Calculated properties

Q: What does r²SCAN+rVV10 give for a short-circuited Ag(001)/BaTiO3(001)/Ag(001) capacitor with a tetragonal P4mm film (17 cation planes thick, ending in BaO, fcc Ag strained to fit the film, abrupt single-domain model, at the interface that the polarization points toward) (remark: not checked against measurements)?
A: The distance from the film's outermost cations to the electrode's first plane is 3.25 Å, the buckling of the electrode's first plane is 0.16 Å, the Bader charge of the nearer half of the electrode is -0.99 e/nm², the mean Bader charge of the film's outermost O is -1.26 e and the greatest height of the film's O beyond its outermost cations is -0.08 Å.

Q: What does r²SCAN on r²SCAN+rVV10 geometries give for a C atom (bonded to 3 C and Ru; one of 3 alike) of intact adsorbed (2,4-dimethylpentadienyl)(ethylcyclopentadienyl)ruthenium on bare Ru(0001) (coverage 0.99 per nm²) (remark: partly dissociated, with a bond stretched by over 18%)?
A: The Bader charge of C (ground state) is -0.12 e, the Bader charge of C (with the core hole, counting its charge) is -1.11 e, the adsorbate's gain of Bader electrons with the core hole (which overstates the charge transfer) is 0.88 and the range of the initial-state C 1s shifts over the like atoms (highest less lowest) is 0.27 eV.

Q: What does rev-vdW-DF2//r²SCAN+rVV10 give for the reaction Mo(CO)5* + H2 → Mo(CO)5(H2) (which leaves the surface) on amorphous MoO3 with 4.1 OH per nm² (a model of molybdenum's native oxide), carrying the product of Mo(CO)6 → Mo(CO)5* + CO (1.46 nm² cell) (remark: not checked against measurements; one patch of a glass that a learned potential made; the precursor's own reaction is doubtful)?
A: The reaction energy (from the separated reactants to the separated products) is 0.72 eV.

Task: estimate the HSE06-D3(BJ)//r²SCAN+rVV10 result for an inhibitor layer of methanesulfonic acid (bound by MeSO3H + NH2* → CH3SO3* + NH3) on NH2/NH-terminated amorphous Si3N4 (4.3 NH2/nm², 4.3 NH/nm²) (1.16 nm² cell) (remark: r2SCAN+rVV10 missed its lab check on layers' densities and losses; one patch of a glass that a learned potential made; the slab has a lower form).
Answer: reaction energy per added molecule (from 0 to 0.9 per nm²) -1.19 eV, reaction energy per added molecule (from 0.9 to 1.7 per nm²) -1.09 eV, reaction energy per added molecule (from 1.7 to 2.6 per nm²) -0.88 eV, reaction energy per added molecule (from 2.6 to 3.4 per nm²) -0.89 eV and reaction energy per added molecule (from 3.4 to 4.3 per nm²) -0.03 eV

Q: What does r²SCAN+rVV10 on r²SCAN geometries give for (110) cleavage through a layer of interstitial H in cubic InP in F-43m, No. 216 (8.11 H per nm² or 2 per primitive cell of the plane, neutral cell, cut between atomic planes 2.09 Å apart, with In and P outermost on both sides) (remark: not checked against measurements; the guests' form in the crystal is probably only metastable)?
A: The change in the rigid work of separation per H atom (from the pure crystal's) is -0.06 eV, the peak traction (in rigid separation, estimated at r2SCAN's peak opening) is 14.6 GPa and the relative change in the peak traction (from the pure crystal's, estimated at r2SCAN's peak opening) is -3.3 %.

Q: What does DFT-r2SCAN give for monoclinic HfO2, space group P21/c, doped with magnesium (3.12% of cation sites) and containing 1.56% compensating oxygen vacancies (clamped to the polar phase's (111) plane at -2% biaxial strain, in its own lowest orientation, one quasi-random Hf31MgO63 cell) (remark: not checked against measurements; the monoclinic phase is strongly distorted)?
A: The mean static permittivity (at fixed strain) is 20.3, the static permittivity normal to the film (at fixed strain, with its long axis at about 55° to the film's normal, its twofold axis at about 55° to the film's normal and the normal within its acute angle) is 19.5, the mean optical permittivity is 4.48, the lowest principal static permittivity (at fixed strain) is 14.7, the middle principal static permittivity (at fixed strain) is 19.8 and the highest principal static permittivity (at fixed strain) is 26.2.

Q: What does r²SCAN-D4//ωB97X-D3(BJ) give for gaseous Si(vinyl)4 (name: tetravinylsilane) (remark: not checked against measurements)?
A: The vertical ionization energy is 8.94 eV and the adiabatic ionization energy (the cation is rearranged) is 7.16 eV.

Task: estimate the DFT-HSE06 result for interstitial Ru in α-GeTe in R3m (remark: a lower state may be missing; spin-orbit coupling matters here, and is left out; less sure for a partly filled d or f shell; a charge may not be stable; this method missed its lab check).
Answer: transition level above valence band (+1/0) 0.02 eV, transition level below conduction band (+1/0) 0.71 eV, transition level above valence band (0/-1) 0.44 eV, transition level below conduction band (0/-1) 0.29 eV, transition level above valence band (-1/-2) 0.55 eV and transition level below conduction band (-1/-2) 0.18 eV

Q: What does RPBE//r²SCAN+rVV10 give for a neutral Al atom on In's site in H-covered InP(001), 2×2 reconstructed (one H on each dimer, 1.39 nm² cell) (remark: r2SCAN+rVV10 missed its lab check)?
A: The segregation energy from the tenth atomic layer to the second atomic layer (negative if favourable) is 0.09 eV, the segregation energy from the tenth atomic layer to the fourth atomic layer (negative if favourable) is -0.21 eV, the segregation energy from the tenth atomic layer to the sixth atomic layer (negative if favourable) is 0.00 eV and the segregation energy from the tenth atomic layer to the eighth atomic layer (negative if favourable) is -0.05 eV.

Task: estimate the ωB97M-V//ωB97X-D3(BJ) result for the gas-phase dissociative electron attachment e⁻ + SOBr2 → SOBr⁻ + Br (remark: not checked against measurements; a ground state's spin is unsure).
Answer: thermochemical threshold energy at 0 K -0.52 eV

Task: estimate the r²SCAN on r²SCAN+rVV10 geometries result for a C atom (bonded to 3 F and C; C-F 1.33 to 1.39 Å, C-C 1.51 Å) of intact adsorbed hexafluoroacetylacetone (enol) on bare a-InGaZnO4 (coverage 0.86 per nm²) (remark: one small patch, and a learned potential made the glass; at best metastable, as a reacted form is lower; a bond of the surface opens).
Answer: Bader charge of C (ground state) 1.82 e, Bader charge of C (with the core hole, counting its charge) 0.84 e and adsorbate's gain of Bader electrons with the core hole (which overstates the charge transfer) 0.17

Task: estimate the DFT-PBEsol result for polar orthorhombic (Pca21) ZrO2 with Ba on 3.12% of the cation sites and compensating vacancies on 1.56% of the O sites ((001) film at +3% biaxial strain, one quasi-random Zr31BaO63 cell, lowest unconstrained path found for polarization reversal in 32 formula units) (remark: not checked against measurements).
Answer: switching barrier 34.0 meV per formula unit

Task: estimate the r²SCAN on r²SCAN+rVV10 geometries result for the adsorbed product of the step Si-H* + Hf(MeCp)2Me(OMe) → Si-Hf(MeCp)2(OMe)* + CH4 on (2×1)-reconstructed Si(100) surface with each dimer atom capped by one H (coverage 0.85 per nm²) (remark: the product may have lower forms).
Answer: shift of the vacuum level by the adsorbate (relative to the adsorbate-free surface) -1.18 eV

Q: What does HSE06 on r²SCAN geometries give for an O atom (bonded to 2 Ga and 1 Zn; 3.91 Å from the defect) at an O vacancy (charge 0; the missing O was bonded to 1 In and 2 Ga; nearest metals Ga at 1.3 Å, Ga at 1.6 Å, In at 2.2 Å, In at 3.4 Å and Ga at 3.4 Å) in amorphous In-Ga-Zn oxide (In:Ga:Zn = 1:4:1) (remark: such values missed their lab check; a learned potential made the glass; the sign means little, as η is near 1)?
A: The quadrupole coupling C_Q of ¹⁷O is 3.94 MHz.

Q: What does DFT-PBEsol give for zinc blende Al0.83Sc0.17N with In on 16.7% of the cation sites (stress-free, one quasi-random Al32Sc8In8N48 cell) (remark: not checked against measurements)?
A: The energy relative to the wurtzite phase is 54.1 meV per formula unit.

Q: What does B2GP-PLYP-D3(BJ)//ωB97X-D3(BJ) give for the gas-phase dissociation Y(EtCp) → Y + EtCp (remark: not checked against measurements; a ground state's spin is unsure; an atom's spin-orbit lowering may be too small)?
A: The bond dissociation energy at 0 K is 4.18 eV.

Q: What does PBEsol on r²SCAN geometries give for slip by 1/3[-12-10] on the (10-10) plane in hexagonal Os in P6_3/mmc, No. 194 (under 2% compressive biaxial strain in the plane) (remark: not checked against measurements)?
A: The unstable stacking fault energy (also relaxed sideways) is 1366 mJ/m².

Q: What does scalar-relativistic LDA give for a two-atom system of uncharged S and Pb in free space (lowest electronic state found, relative to the separate atoms) (remark: not checked against measurements)?
A: The interaction energy (0.7 Å apart) is 637.8 eV, the interaction energy (0.8 Å apart) is 385.6 eV and the interaction energy (0.9 Å apart) is 238.2 eV.

Task: estimate the RPBE//rev-vdW-DF2 result for Ni(111) with an adlayer of O atoms (0.85 nm² cell) (remark: not checked against measurements).
Answer: mean formation energy per adsorbate (1.2 per nm², against O2(g)) -2.00 eV, mean formation energy per adsorbate (4.7 per nm², against O2(g)) -1.98 eV, mean formation energy per adsorbate (7.1 per nm², against O2(g)) -1.75 eV, mean formation energy per adsorbate (9.4 per nm², against O2(g)) -1.60 eV, mean formation energy per adsorbate (10.6 per nm², against O2(g)) -1.43 eV and mean formation energy per adsorbate (11.8 per nm², against O2(g)) -1.32 eV

Q: What does DD-RSH-CAM give for a B substitutional on O (B_O) in orthorhombic Si2ON2 in Cmc2_1, No. 36 (remark: a charge may not be stable; the host's gap may be too wide)?
A: The transition level above valence band (+3/+2) is 1.53 eV, the transition level below conduction band (+3/+2) is 6.58 eV, the transition level above valence band (+2/+1) is 1.59 eV and the transition level below conduction band (+2/+1) is 6.52 eV.

Task: estimate the r²SCAN ΔSCF result for a Zn atom (neighbours O at 1.89, 2.11, 2.15 and 2.15 Å; H at 1.85 Å; nearest metal Ga at 2.89 Å; 1.85 Å from the defect) at an O vacancy holding two H (charge +2; as one H on metal and a hydroxyl; the missing O was bonded to 2 In and 2 Zn; nearest metals Zn at 1.9 Å, In at 2.2 Å, In at 2.2 Å, Zn at 2.6 Å and Zn at 3.5 Å) in In-Ga-Zn oxide (amorphous, 2:1:1 metal atomic ratio) (remark: not checked against measurements; a learned potential made the glass; without the cell's charged background, about 0.2 eV higher per unit of positive charge).
Answer: core-level Zn 2p binding-energy shift (relative to its element's mean in the defect-free film) 0.51 eV

Task: estimate the r²SCAN-D4//ωB97X-D3(BJ) result for the gas-phase ion-pair formation e⁻ + CoCp(CO)2 → CoCp(CO)⁻ + CO⁺ + e⁻ (remark: not checked against measurements; the double hybrid and the other functionals disagree).
Answer: thermochemical threshold energy at 0 K 14.73 eV

Task: estimate the DFT-r2SCAN result for an O vacancy (charge +1; the missing O was bonded to 4 In; nearest metals In at 2.1 Å, In at 2.2 Å, In at 2.5 Å, In at 2.6 Å and In at 3.6 Å) in In-Ga-Zn oxide (amorphous, 3:1:1 metal atomic ratio) (remark: not checked against measurements; a learned potential made the glass; the structure isn't a minimum in HSE06; this form is never the stable one in HSE06).
Answer: standard deviation of the whole ESR pattern from In, Ga and H hyperfine splittings 260.7 mT, standard deviation of the whole ESR pattern from In, Ga and H hyperfine splittings (without the nucleus that adds most) 155.1 mT and participation ratio of the spin (as a share of a cell of about 170 atoms) 0.058

Q: What does PBE0-D3(BJ)//ωB97X-D3(BJ) give for the gas-phase ion-pair formation e⁻ + InH3(OMe2) → InH2(OMe2)⁺ + H⁻ + e⁻ (remark: not checked against measurements)?
A: The thermochemical threshold energy at 0 K is 8.00 eV.